N(CH3)3 adsorbed on Ni(111) was studied in r2SCAN+rVV10//rev-vdW-DF2 (remark: the same calculation in rev-vdW-DF2 missed its lab check on binding energies), where its harmonic Gibbs free energy of adsorption at 10 Pa and 200 °C equals 0.00 eV, its harmonic Gibbs free energy of adsorption at 10 Pa and 300 °C equals 0.25 eV and its harmonic Gibbs free energy of adsorption at 10 Pa and 400 °C equals 0.50 eV.
GaCl3 on fluorinated monoclinic HfO2(-111) with 18.3 F/nm² (coverage 0.76 × 10¹⁴ cm⁻², molecular state) was studied in r2SCAN+rVV10 (remark: the surface is metastable, as it has a lower form; a bond of the surface opens), where its distortion energy of the surface on adsorption equals 0.75 eV, its adsorbate deformation energy equals 0.41 eV, its adsorbate-slab interaction energy, excluding deformation energies equals -2.17 eV, its nonlocal dispersion contribution to the adsorption energy equals -0.38 eV, its change in vibrational zero-point energy (ZPE) due to adsorption equals 0.03 eV and its highest harmonic vibrational frequency of the adsorbate equals 470 cm⁻¹.
NH3 adsorbed on Si/Ti-terminated C54-TiSi2(131) (axes a < b < c) was studied in RPBE//rev-vdW-DF2 (remark: the same calculation in rev-vdW-DF2 missed its lab check on binding energies), where its harmonic Gibbs free energy of adsorption at 10 Pa and 200 °C equals 0.06 eV, its harmonic Gibbs free energy of adsorption at 10 Pa and 300 °C equals 0.27 eV and its harmonic Gibbs free energy of adsorption at 10 Pa and 400 °C equals 0.48 eV.
alpha-Pt2Si was studied in PBEsol + Boltzmann transport with electron-phonon scattering (remark: the same calculation in r2SCAN missed its lab check), where its electrical resistivity due to phonon scattering at 295 K, current along a equals 4.64 micro-ohm cm, its electron-phonon resistivity at 295 K along [001] equals 3.34 micro-ohm cm, its electron-phonon resistivity ρe-ph at 295 K (inverse of the orientationally averaged conductivity) equals 4.10 micro-ohm cm and its electron mean free path at 295 K, ρλ/ρph equals 30.8 nm.